Simulation summary

Formula & Symmetry & Case & Method & Remark & Result & experiment \\
\hline
PdPtNi2Ge2 & P4mm, no. 99 & - & DFT (r2SCAN) & - & formation enthalpy -0.42 eV atom⁻¹ & - \\
chalcopyrite CuAlSe2 & - & - & hybrid DFT (HSE06) & - & theoretical E_g (direct) 2.303 eV; hole conductivity effective mass (directional harmonic mean) 0.477 m_e & band gap 2.65 eV (chalcopyrite, 110 K) \\
black orthorhombic CsPbI3 & - & - & M06-SX & - & theoretical E_g (direct) 3.536 eV & - \\
SnGe2SiO8 & Cmmm, no. 65 & +0.8% strain applied along the [010] axis & rigid-ion Morse (force field) & - & strain energy 0.777 meV/atom; uniaxial stress (tension positive) 3.159 GPa & - \\
Sr4Ni3PdIn4 & Pm & - & DFT (r2SCAN) & - & formation enthalpy -0.38 eV atom⁻¹ & - \\
KAg3S2 & R-3m, no. 166 & - & DFT-PBEsol & - & mean density of states in a window of roughly ±0.2 eV centred on E_F 0.088 states/eV per atom & - \\
AgSe & I4/m, no. 87 & +2.4% strain applied along the [001] axis & DFT-PBEsol & - & mean density of states in a window of roughly ±0.2 eV centred on E_F 0.333 states/eV per atom; strain energy 5.064 meV/atom; uniaxial stress (tension positive) 2.730 GPa & - \\
Sc2FeGa4Sn2 & I4/mmm & - & DFT-PBEsol & - & volumetric mass density 6.617 g cm⁻³; ⟨d_NN⟩ 2.629 Å; a-axis lattice constant 4.181 Å; cell parameter along the c axis 19.01 Å; avg. NN distance at the Ga site (3 neighbors) 2.462 Å & - \\
Cd7S3Te4 & R3m, no. 160 & - & SevenNet-0 (machine-learned potential) & - & bulk modulus 38 GPa & - \\
Ti3NbCo4 & R-3m & - & DFT (r2SCAN) & - & net spin moment 0.60 μB/atom & - \\
SrLi2Cu & Cmcm & - & PET-OMat-S (machine-learned potential) & - & volume 23.9 Å³ per atom & - \\
Fe5Co2Pd & I-4m2, no. 119 & biaxial ε_∥ = +0.5%, (001) plane & SevenNet-0 (machine-learned potential) & doubtful: it relaxed to a cell whose proportions differ from the given one's by over 8% & volume 11.9 Å³ per atom & - \\